compound; symmetry; case; method; remark; CBM effective mass [m_e]; expt.
ZrTi3O8; Cm; -; GFN1-xTB (tight binding); doubtful; 3.05; -
RbAlO2; Fd-3m; +1.6% biaxial strain in the (111) plane; PBEsol; -; 0.38; -
orthorhombic ZrGe3O8; C222; +1% biaxial strain in the (001) plane; PBE; -; 0.38; -
rhombohedral InGa2AlS6; R3; -; WC; -; 0.12; -
hexagonal BN; -; -; LDA; -; 0.51; -
CsCl-type CsAu; -; +1.2% uniaxial strain along [001]; r2SCAN+D3(BJ); doubtful; 0.26; -
orthorhombic InB7N8; Cmm2; at 2 GPa; rev-vdW-DF2; -; 0.81; -
monoclinic Cd4SnS6; Cc; -; LDA; -; 0.15; -
orthorhombic Pb2ScVO6; Amm2; -; RPBE; -; 1.46; -
trigonal ScAlN2; P3m1; on the lattice of InAlN2; PBEsol; doubtful; 1.43; -
CaGeCS; Pmm2; -; PBEsol; doubtful: the gap is so narrow that the bands may be inverted; 0.22; -
tetragonal ScGaAl2N4; P-42m; -; rVV10; -; 0.30; -
K2TaNbO6; P4/mmm; +5.4% shear strain between [001] and [100]; PBEsol; doubtful; 0.40; -
PbAl2HfO6; P4/mmm; at 4 GPa; PBE; -; 0.52; -
cubic RbLiTa2O6; Fm-3m; at 2.5 GPa; PBEsol; -; 0.38; -
monoclinic Cu2CdSnO4; C2/m; -; r2SCAN; -; 0.47; -
tetragonal GeSi5N8; I-4; +2% biaxial strain in the (110) plane; GLLB-SC; -; 0.50; -
orthorhombic SiCO4; Cmmm; -; PBE+D3(BJ); -; 0.48; -
Ti4PdPt3Sn4; P-43m; +6.75% shear strain between [110] and [001]; r2SCAN; -; 1.38; -
monoclinic SnWO5; Pm; +1.2% uniaxial strain along [001]; PBEsol; doubtful: the gap is so narrow that the bands may be inverted; 0.44; -
tetragonal Ba2ZrTiO6; P4/mmm; +0.75% shear strain between [001] and [100]; PBE; -; 0.58; -
HfSnO4; P21/m; -; PBE; -; 0.38; -
trigonal Mg4GeSiO8; P3m1; +0.8% uniaxial strain along [0001]; GLLB-SC; doubtful: the differences between the cells may be largely numerical noise or rounding; 0.51; -
tetragonal CsLiZnF4; P4/mmm; at 4 GPa; PBEsol; -; 0.53; -
zircon-type ScPO4; I41/amd; -1.5% uniaxial strain along [110]; r2SCAN; doubtful; 2.42; -
trigonal MgZnO2; P3m1; -0.8% biaxial strain in the (0001) plane; PBE; -; 0.28; -
orthorhombic tridymite (SiO2); C2221; -1.5% uniaxial strain along [010]; PBE; -; 7.37; SiO2 (amorphous): electron mass = 0.5 m_e (film, tunnelling effective mass, thermally grown thin oxide, Fowler-Nordheim tunnelling)
Ge3Si3N8; C2; +1.2% uniaxial strain along [001]; LDA; -; 0.41; -
tetragonal GeO2; -; at 8 GPa; BLYP+D3; -; 0.19; -
hexagonal In2SeS; P-6m2; -; PBE+D3(BJ); -; 0.09; -
Ga5AlN6; R3; -1% uniaxial strain along [0001]; PBEsol; -; 0.20; -
trigonal Zn4SSe2Te; P3m1; +0.8% biaxial strain in the (0001) plane; r2SCAN; -; 0.15; -